First-principles data

| formula | space group | system | theory | remark | result |
|---|---|---|---|---|---|
| NaLiCu2S2 | Imm2 | - | PET-OMat-S+D3(BJ) (machine-learned potential) | - | bulk modulus B 61 GPa |
| Al3P2Sb | Imm2, No. 44 | - | r2SCAN | without LO-TO splitting | top zone-centre optical mode 433 cm⁻¹ |
| Zr2ZnIn | Pmmm, No. 47 | - | r2SCAN | - | electron-phonon interaction constant lambda 0.397; electron mean free path at 300 K 5.170 nm |
| La2Ag2SiGa | P3m1, No. 156 | - | PBEsol | - | N(E) within ~0.2 eV of E_F 0.852 states/eV per atom; VRH shear modulus G 28.42 GPa; Young's modulus (Voigt–Reuss–Hill average) 75.58 GPa; single-crystal elastic constant C11 134.5 GPa; single-crystal elastic constant C12 69.03 GPa; single-crystal elastic constant C13 58.91 GPa |
| FrPtF6 | R-3m, No. 166 | (0001) plane strained biaxially by +1% | r2SCAN-L | - | N(E) within ~0.2 eV of E_F 1.593 states/eV per atom; strain energy per atom -0.154 meV per atom; mean biaxial stress (tension positive) 0.229 GPa |
| MnSc2S2Se2 | P1, No. 1 | - | M08-HX | - | maximum spin magnetic moment on a single atom 4.506 μ_B |
| Ga5N2P3 | R3m, No. 160 | - | r2SCAN | - | ΔH_f -0.3 eV/atom |
| InGa3BNP4 | Cm | - | HISS | - | calculated bandgap energy 1.2 eV |